First-principles data

## YN$_{2}$ [C2/c, #15], same cell size and shape as LaN$_{2}$
GAM results
electronic DOS in a window of about ±0.2 eV centered on the Fermi energy: 0.514 states/eV per atom

## Y$_{3}$RhIn$_{2}$Al$_{3}$ [P$\bar{6}$2m, #189]
DFT (r2SCAN) results
formation enthalpy: -0.75 eV/atom